First-principles data

formula; symmetry; functional; mean distance d_avg of the 12 nearest atoms from the Pt site [Å]
PtAl₇; C2/m, #12; DFT (r2SCAN); 2.781
Pt₂Cu; C2/c, #15; DFT (r2SCAN); 2.720